DFT results

At the RPBE level, an ordered substitutional alloy with Mg occupying 1/16 of the Si sites in Si (Fd-3m) (charge-neutral Si15Mg cell with F-43m symmetry, sheared on the (111) plane in the [11-2] direction, remaining stresses relaxed to zero) (remark: not checked against measurements; the functionals may not fail in the same way; earlier instabilities weren't tested) shows a theoretical strength in shear τ_th (first local maximum of the Cauchy stress) of 5.06 GPa, a critical engineering shear strain at the stress peak of 26.2 % and a relative change in ideal shear strength τ_max vs. the pure host of -35.2 %.